{"compound": "Co3NiAlSi3", "space_group": "P1", "method": "r2SCAN meta-GGA", "computed bandgap energy [eV]": 0.00}
{"compound": "ZnBeS2", "space_group": "No. 31", "method": "HSE06 hybrid DFT", "computed bandgap energy [eV]": 3.90}
{"compound": "Ba2BeSiO2N2", "space_group": "No. 36", "method": "r²SCAN+rVV10", "computed bandgap energy [eV]": 3.07}
{"compound": "SnGe6Si", "space_group": "No. 121", "method": "HSE06 hybrid DFT", "computed bandgap energy [eV]": 0.55}